Task: estimate the HISS+SOC result for the Al2BAs3(010) surface (space group No. 44) (slab thickness = 11.4 Å).
Answer: calculated bandgap energy 1.50 eV

Q: What does rVV10 give for a nanosheet of CrV3Se8 (space group No. 166) (2 monolayers)?
A: The cleaving energy is 0.47 J/m2.

Task: estimate the r²SCAN+SOC result for a neutral Au vacancy (site 2 of 3) in Ca2Au4Ga3Sn (space group P-4m2) (30-atom cell, from the pure elements).
Answer: E_f 1.06 eV

Task: estimate the r²SCAN0 result for S substituting for O (site 2 of 4) in SrBi2O4 (space group C2/m) (12.5% S).
Answer: calculated widest gap in the density of states around EF 4.207 eV and calculated gap between the highest occupied and lowest unoccupied levels 4.207 eV

Q: What does r²SCAN+D3(BJ) give for a nanosheet of h-W2N3 (2 monolayers)?
A: The work function Φ is 7.19 eV.

Task: estimate the r²SCAN result for the TaTiO4(010) surface (space group No. 13) (slab thickness = 11.3 Å).
Answer: mean nearest-neighbor separation 1.918 Å, slab thickness between the outermost nuclei 10.04 Å and shortest nearest-neighbor distance 1.858 Å

Q: What does r²SCAN give for a neutral Mg-on-Ga antisite in Mg2Ga3AlO8 (space group R3m) (28-atom cell)?
A: The net μ_spin per cell is 1 Bohr magnetons and the largest atomic spin magnetic moment is 0.311 Bohr magnetons.

Q: What does optB88-vdW give for In2Au4SbBi (space group No. 139)?
A: The mean density of states in a window of roughly ±0.4 eV centred on EF is 0.417 states/eV per atom.

Q: What does PBEsol+DMFT give for Co2PdFe2Mn (space group No. 10)?
A: The largest persistent d-electron local moment in the paramagnet is 3.762 Bohr magnetons and the maximum instantaneous local moment of a d shell is 3.877 Bohr magnetons.

Task: estimate the HSE result for a slab model of the (010) surface of Cu2Ba3O5 (~8 Å thick, indexed on the ordered crystal's axes, outermost Ba replaced by Ca).
Answer: largest atomic spin magnetic moment 0.414 Bohr magnetons

Task: estimate the SevenNet-0 (machine-learned potential) result for a neutral arsenic-site vacancy (VAs) in Sc2AsSe (space group No. 123) (pure-element reservoirs, 32-atom supercell).
Answer: E_f 3.30 eV

Q: What does r²SCAN give for a neutral fluorine-site vacancy (VF) (site 1 of 3) in MoMgF5 (space group No. 15) (cell size N_atoms = 28) (remark: not the ground state)?
A: The largest atomic spin magnetic moment is 1.957 Bohr magnetons.

Task: estimate the HSE result for a neutral aluminum-site vacancy (VAl) in AlGaTi (space group No. 141) (cell size N_atoms = 24).
Answer: mean density of states in a window of roughly ±0.4 eV centred on EF 0.360 states/eV per atom

Q: What does r²SCAN give for the AgAu3(11-20) surface (space group No. 187) (slab thickness = 7.1 Å)?
A: The calculated bandgap energy is 0.00 eV.

Task: estimate the r²SCAN+rVV10 result for tin on the copper site (SnCu) in infinite-layer CuCaO2 (1 out of 8).
Answer: mean density of states in a window of roughly ±0.4 eV centred on EF 0.112 states/eV per atom

Q: What does GGA-PBEsol give for PdRhSe3 (space group R-3)?
A: The mean density of states in a window of roughly ±0.4 eV centred on EF is 0.551 states/eV per atom.

Q: What does r²SCAN give for zinc on the aluminum site (ZnAl) in AlIn2Sb3 (space group No. 36) (1 out of 4)?
A: The mean density of states in a window of roughly ±0.4 eV centred on EF is 0.296 states/eV per atom.

Q: What does HSEsol give for a slab model of the (100) surface of InCo2Hf2 (~7 Å thick, indexed on the ordered crystal's axes, outermost Co replaced by Ni)?
A: The calculated bandgap energy is 0.00 eV.

Task: estimate the r²SCAN result for arsenic on the sulfur site (AsS) in ordered CdS0.25Se0.75 (space group No. 25) (1 out of 4).
Answer: calculated widest gap in the density of states around EF 0.879 eV and calculated gap between the highest occupied and lowest unoccupied levels 0.000 eV

Q: What does r²SCAN give for neutral antisite platinum on the scandium sublattice (PtSc) (next to 8 Pt and 6 Sc) in GaPt4Sc5 (space group No. 123) (cell size N_atoms = 40)?
A: The maximum host-atom displacement is 0.423 Å.

Task: estimate the HSE12s result for ordered Cd0.6Zn0.4S (space group No. 44).
Answer: calculated bandgap energy 2.53 eV

Task: estimate the r²SCAN+SOC result for a neutral aluminum-site vacancy (VAl) in AlAu2Pd3 (space group No. 12) (cell size N_atoms = 36).
Answer: mean density of states in a window of roughly ±0.4 eV centred on EF 0.308 states/eV per atom

Task: estimate the r²SCAN result for the KCs2I3(11-20) surface (space group No. 164) (slab thickness = 10.5 Å).
Answer: valence band maximum below the vacuum level 5.45 eV

Q: What does GGA-PBEsol give for bismuth on the manganese site (BiMn) in CsCl-type PdMn (1 out of 16)?
A: The energy of substitution is 0.35 eV.

Task: estimate the GGA-PBEsol result for a (11-20) film of Pt2NiAg (about 8 Å thick).
Answer: mean density of states in a window of roughly ±0.2 eV centred on EF 1.370 states/eV per atom, spin polarisation in the vicinity of the Fermi level -51.72 % and largest atomic spin magnetic moment 0.918 Bohr magnetons

Q: What does r²SCAN give for Bi substituting for Sb in FrPbSb (space group C2/m) (1 in 12)?
A: The cell parameter a is 14.52 Å, the lattice constant b is 4.653 Å, the length of lattice vector c is 9.386 Å, the average distance from the dopant site to its 3 nearest neighbors is 3.128 Å and the ΔV/V (per-atom volumes) is 0.466 %.

Q: What does HSE give for TaCa3N3 (space group No. 63)?
A: The mean atomic volume is 17.1 Å^3/atom.

Task: estimate the HISS result for Sn2In6AgAu7 (space group No. 25).
Answer: mean density of states in a window of roughly ±0.4 eV centred on EF 0.278 states/eV per atom

Task: estimate the r²SCAN result for the (110) surface of Ta5Mo4 (space group I4/mmm) (13.6 Å film).
Answer: surface energy σ 2.79 J/m2

Q: What does r²SCAN+rVV10 give for the NbZr2CN2(110) surface (space group No. 139) (slab thickness = 9.0 Å)?
A: The mean density of states in a window of roughly ±0.2 eV centred on EF is 0.370 states/eV per atom.

Task: estimate the GGA-PBEsol result for Ga3Cs2 (space group No. 139) (remark: without LO-TO splitting).
Answer: highest optical phonon frequency at Γ 257 cm-1

Task: estimate the HISS result for the ordered PbSnSe0.5Te1.5(010) surface (space group No. 12) (slab thickness = 4.4 Å).
Answer: electron affinity (EA) 3.51 eV